DFT results

According to PET-MAD-S 1.6 (machine-learned potential), tetragonal PdMo2Nb3 (P4/mmm, tetragonal) has an elastic constant C44 of 58.08 GPa, a ν_H of 0.321, a polycrystalline P-wave velocity of 5.330 km/s, a transverse acoustic velocity v_T in polycrystalline form of 2.736 km/s and a Debye temperature from elastic constants of 356.4 K.